DFT results

With r2SCAN, we obtain for an O atom (bonded to 1 In, 1 Ga and 1 Zn; 3.84 Å from the defect) at interstitial H (charge +1; as a hydroxyl; nearest metals In at 2.5 Å, In at 2.7 Å, In at 2.7 Å, Zn at 2.7 Å and Ga at 2.7 Å) in amorphous InGaZnO4 (cooled at 3 K/ps) (remark: not checked against measurements; a learned potential made the glass; without the cell's charged background, about 0.2 eV higher per unit of positive charge; with the core hole its sign may differ) an initial-state O 1s core-level shift (CLS) from the mean O binding energy in the defect-free film of -0.07 eV and an initial-state contribution to the O 1s binding energy shift, referenced to the same atom with no defect present of 0.26 eV.